Ti<sub>6</sub>Si<sub>2</sub>BC (space group C2/m, no. 12) was studied in PBEsol+DMFT, where its largest lasting moment of a d shell in the paramagnet equals 0.124 μB, its largest instantaneous moment of a d shell equals 1.601 μB and its mass enhancement of the quasiparticles equals 1.145.

2H-niobium(IV) selenide (space group P6<sub>3</sub>/mmc, no. 194) (+1.5% uniaxial deformation along [1-100]) was studied in PBEsol+DMFT, where its largest lasting moment of a d shell in the paramagnet equals 0.308 μB, its largest instantaneous moment of a d shell equals 1.714 μB and its mass enhancement of the quasiparticles equals 1.221.

Ca<sub>2</sub>TaTiO<sub>6</sub> (space group R3, no. 146) was studied in PBEsol+DMFT, where its largest lasting moment of a d shell in the paramagnet equals 0.408 μB, its largest instantaneous moment of a d shell equals 1.318 μB and its mass enhancement of the quasiparticles equals 1.649.

Within PBEsol+DMFT, Cr5PtPdNi3 (space group Amm2) is found to have a largest lasting moment of a d shell in the paramagnet of 2.083 μB and a largest instantaneous moment of a d shell of 2.845 μB.